First-principles data

InGaZnO$_4$ (indium gallium zinc oxide) (space group P2/m), Al atom occupying a Ga lattice site, Ga and Zn ordered in rows, charge 0, atom: O with 1 Al at 1.80 Å, 2 Zn at 1.98 Å and 1 Ga at 2.18 Å, 1.8 Å from the defect
functional: r2SCAN ΔSCF
remark: such values missed their lab check
O 1s core-level shift relative to the same site in the perfect crystal: -0.08 eV
ΔE$_B$(O 1s) relative to the perfect-crystal O site average: 0.00 eV
initial-state contribution to the O 1s core-level shift relative to the same site in the perfect crystal: -0.28 eV
final-state term of the O 1s CLS (referenced to the equivalent site in the defect-free bulk): 0.20 eV

gas-phase dissociative ionization e⁻ + W(CO)4(NCMe) → W(CO)4 + MeCN⁺ + 2 e⁻, NCMe: acetonitrile
functional: B2GP-PLYP-D3(BJ)//ωB97X-D3(BJ)
remark: not checked against measurements
thermodynamic energy threshold E$_{thr}$ at 0 K: 13.79 eV

F interstitial in amorphous In-Ga-Zn-O (In:Ga:Zn = 3:1:1), electron chemical potential at the CBM, ½F$_2$ as the reservoir
functional: HSE06 (relaxed in HSE06)
remark: a learned potential made the glass; not checked against measurements
std. dev. of formation energy over sites, q = -1: 0.25 eV

the gas-phase dissociative electron attachment e⁻ + Ti(SH)4 → Ti(SH)3 + SH⁻
functional: CCSD(T)//ωB97X-D3(BJ)
remark: not checked against measurements; some of this molecule's thresholds have a large triples correction
thermodynamic energy threshold E$_{thr}$ at 0 K: 0.99 eV

otherwise H-covered Ge(110), reaction Si2H6(g) → SiH3* + SiH3* (dissociative adsorption) at two bonded surface atoms (bare Ge and bare Ge), 1.36 nm² cell
functional: HSE06-D3(BJ)//r2SCAN+rVV10 with a CCSD(T) cluster correction
remark: r2SCAN+rVV10 missed its lab check on barriers
activation barrier relative to the adsorbed state: 0.95 eV
E$_{TS}$ relative to separated reactants: 0.50 eV
reverse activation barrier E$_a$(rev): 2.69 eV
energetic span δE, max(E$_j$ − E$_i$) with state j after state i: 0.95 eV

silicon (100) surface in the 2×1 reconstruction with one hydrogen atom bonded to each dimer atom, O atom (in C3H9HfO3; bonded to C and Hf; one of 3 alike) of the adsorbed product of the step Si-H* + Hf(OMe)4 → Si-Hf(OMe)3* + MeOH, 0.85 nm⁻² coverage
functional: r2SCAN ΔSCF on r2SCAN+rVV10 geometries
remark: its lab check passed, but had no case like this; the product may have lower forms
binding energy E$_b$ of the oxygen 1s level with respect to the vacuum level of the surface without adsorbates (calibrated to one measured line): 536.71 eV

Si$_3$N$_4$ on polar-face Al$_{0.25}$Ga$_{0.75}$N, N atom (bonded to 3 Si at 1.61 to 1.72 Å; 3.4 Å from the defect's centre; 5.6 Å into the amorphous Si3N4 from the interface at the N face (000-1) of Al0.25Ga0.75N) at an N vacancy (charge -1; 3.4 Å into the amorphous Si3N4 from the interface at the metal face (0001) of Al0.25Ga0.75N) in a stack
functional: HSE06 ΔSCF
remark: atoms' shifts narrowly missed their lab check; one small model of the interface; includes this model's interface dipole
ΔE$_B$(N 1s) with respect to the mean E$_B$ inside the Al$_{0.25}$Ga$_{0.75}$N without the defect: -0.49 eV

amorphous SiO$_2$ with 4.1 OH/nm², butylsilane adsorbed, 1.45 nm² surface unit cell
functional: transition-state theory on rev-vdW-DF2//r2SCAN+rVV10
remark: not checked against measurements; one patch of a glass that a learned potential made; the slab has a lower form
Arrhenius E$_{des}$ for intact molecular desorption at 250 °C: 0.56 eV
log10 of the rate constant for non-dissociative desorption in s⁻¹ at 150 °C: 10.6
log10 of the rate constant for non-dissociative desorption in s⁻¹ at 250 °C: 11.9
log10 of the rate constant for non-dissociative desorption in s⁻¹ at 350 °C: 12.8

Al(N(CH$_3$)$_2$)3Br adsorbed on the Al/Sc-terminated Al$_3$Sc(111) surface
functional: rev-vdW-DF2
net QTAIM charge on the adsorbate: -1.16 e
work-function difference between the surface with and without the adsorbate, one adsorbate per 2.03 nm²: -0.48 eV
highest harmonic wavenumber of the adsorbate: 3059 1/cm

amorphous Al$_2$O$_3$ with 7.2 OH groups/nm², surface O atom (bonded to H and 2 Al; donating an H bond to O; 2.5 Å below the adsorbate-free surface's top heavy atom) beside intact adsorbed AlMe3, 0.90 nm⁻² coverage
functional: PBEsol ΔSCF on r2SCAN+rVV10 geometries
remark: its lab check passed, but had no case like this; one small patch, and a learned potential made the glass; the surface is metastable, as it has a lower form; at best metastable, as a reacted form is lower; a bond of the surface opens
binding energy E$_b$ of the oxygen 1s level with respect to the vacuum level of the surface without adsorbates (calibrated to one measured line): 537.88 eV
O 1s core-level shift with respect to the substrate line: 1.83 eV

a free-standing (101) film of 5 cation layers cut from tetragonal (P42/nmc) Hf0.5Zr0.5O2, indexed on a 3.6 × 3.6 × 5.2 Å cell, Hf and Zr in alternate planes, with 4 × (O added as a peroxide) on each face per 45 Å² cell
functional: PBEsol on r2SCAN+rVV10 geometries
remark: not checked against measurements
parent bulk phase energy with the monoclinic (P21/c) bulk set to zero: 106.6 meV per cation

NiAl (nickel monoaluminide) (space group Pm$\bar{3}$m), vacancy-mediated migration of Ta, Ni-substitutional, in a pair with V_Ni, rich limits at Δμ$_i$ = 0 or zero vacancy formation energy, whichever is reached first, without other compounds
functional: r²SCAN
remark: this method missed its lab check; an upper bound; diffusion in real samples may be far faster
E$_a$ for diffusion, equilibrium c$_v$, Ni-rich: 3.71 eV
E$_a$ for diffusion, equilibrium c$_v$, Al-rich: 2.65 eV

FeAl (iron monoaluminide) (space group Pm$\bar{3}$m), (112) APB, one half-crystal displaced by 1/2[11$\bar{1}$] relative to the other
functional: r²SCAN
remark: rough
expansion normal to the fault plane: 0.09 angstrom

amorphous Si$_3$N$_4$, surface groups: 4.3 NH$_2$/nm² + 4.3 NH/nm², tetrakis(ethylmethylamido)hafnium adsorbed on a full inhibitor layer of acetylacetone (enol) (bound by Hacac + NH2* → C5H7O2* + NH3; 3.4 per nm²), less one molecule per cell,, 1.16 nm² surface unit cell
functional: optB88-vdW//r2SCAN+rVV10
remark: not checked against measurements; crowded by its periodic images; one patch of a glass that a learned potential made; the slab has a lower form
adsorption energy for molecular (undissociated) adsorption, negative if favorable: -1.42 eV

bare W(110), reaction Hf(NMe2)4 → C8H23HfN4* + H* (by C-H scission; Hf(NMe2)4 = tetrakis(dimethylamido)hafnium) at a full inhibitor layer of 1,3-dimethylimidazol-2-ylidene (bound by IMe → C5H7N2* + ½ H2; 3.4 per nm²), less one molecule per cell,, 1.48 nm² cell
functional: optB88-vdW//r2SCAN+rVV10
remark: not checked against measurements
E$_{TS}$ relative to the separated reactants: -0.38 eV
activation energy from the adsorbed state: 0.79 eV
increase in TS energy caused by the inhibitor, relative to the uninhibited surface, each at its best site: 2.54 eV
adsorbed-product state energy with respect to the isolated reactants: -1.21 eV

aqueous In-As scission with H$_3$PO$_4$ as the etching species (InCl$_2$(H$_2$O)-AsH$_2$ cluster for InAs), 3 additional explicit water molecules, 1 M etchant, pathway in which the metal first binds the incoming group
functional: ωB97M-V/SMD//B3LYP-D4
remark: this method missed its lab check; includes the metal's uptake of water; the metal may hold too few waters
electronic energy of the product complex relative to the isolated reactants: -44.1 kJ mol⁻¹